First-principles data

a-InGaZnO4 (low density, 5.24 g/cc), O atom (neighbours Zn at 2.04 Å (which has 4 O), Zn at 2.09 Å (4 O), Zn at 2.09 Å (4 O), In at 2.18 Å (5 O); 2.44 Å from the defect) at interstitial H (charge 0; as H on metal; nearest metals Zn at 1.7 Å, In at 2.2 Å, Zn at 2.5 Å, Ga at 2.8 Å and In at 3.1 Å)
functional: LAK on r²SCAN geometries
remark: a learned potential made the glass; the structure isn't a minimum in HSE06; this form is never the stable one in HSE06
contact hyperfine parameter for O-17: -45.7 MHz
¹⁷O hyperfine principal value (smallest in magnitude): -21.5 MHz
intermediate-magnitude principal value of the ¹⁷O hyperfine tensor: -21.8 MHz
¹⁷O hyperfine coupling A_zz (largest-magnitude principal value): -93.8 MHz

amorphous phase of In-Ga-Zn-O with 2:3:1 cation stoichiometry, O atom (neighbours Ga at 1.89 Å (which has 4 O), In at 2.22 Å (4 O), In at 2.27 Å (5 O), In at 2.41 Å (5 O); 3.0 Å from the defect) at an O vacancy (charge +1; the missing O was bonded to 3 In; nearest metals In at 2.0 Å, In at 2.1 Å, In at 2.5 Å, Zn at 3.4 Å and Ga at 3.5 Å)
functional: DFT-r2SCAN
remark: not checked against measurements; a learned potential made the glass; this form is never the stable one in HSE06
contact hyperfine parameter for O-17: -94.0 MHz
¹⁷O hyperfine principal value (smallest in magnitude): -81.0 MHz
intermediate-magnitude principal value of the ¹⁷O hyperfine tensor: -81.0 MHz
¹⁷O hyperfine coupling A_zz (largest-magnitude principal value): -121 MHz

amorphous phase of In-Ga-Zn-O with 1:3:2 cation stoichiometry, O atom (neighbours Ga at 1.84 Å (which has 4 O), In at 2.10 Å (5 O), Zn at 2.13 Å (4 O); 2.56 Å from the defect) at interstitial H (charge 0; as H on metal; nearest metals Zn at 1.9 Å, Zn at 2.5 Å, Ga at 2.5 Å, Zn at 2.7 Å and Ga at 3.0 Å)
functional: DFT-r2SCAN
remark: a learned potential made the glass; the structure isn't a minimum in HSE06; this form is never the stable one in HSE06
contact hyperfine parameter for O-17: -28.9 MHz
¹⁷O hyperfine principal value (smallest in magnitude): -16.8 MHz
intermediate-magnitude principal value of the ¹⁷O hyperfine tensor: -16.9 MHz
¹⁷O hyperfine coupling A_zz (largest-magnitude principal value): -52.9 MHz